Simulation summary

Compound; Space group; Method; Formation energy [eV per atom]
Ta₂WSi₆; C222, #21; DFT (PBE); -0.40